First-principles data

When MgBr2 (R-3m) is calculated with r2SCAN+rVV10, the magnetic moment is 0.0 μ_B/atom.

When Cd2SiS4 (I-42m) is calculated with r2SCAN, the cell volume per atom is 25 Å³ per atom.

When Ti3Ru4Si (P4/mmm) is calculated with r2SCAN, the bulk modulus B is 246 GPa.

We ran a hydrogen-like model (on r2SCAN's band mass) on an As vacancy in CuAsSe (No. 60) (remark: a hydrogen-like estimate) and found that its defect acceptor charge transition level (CTL) relative to E$_{V}$ from the HSE06 hybrid functional is 0.02 eV.